First-principles data

At the DFT-r2SCAN level, C segregated at the Σ7 (321)[1̄11] symmetric tilt grain boundary in fcc Rh (lowest-energy site, one solute atom per 0.81 nm²) shows a smallest C-Rh spacing around the C solute of 1.95 angstrom, a Bader charge on the C solute atom of -0.52 e and a Voronoi volume of the C solute of 9.6 Å³.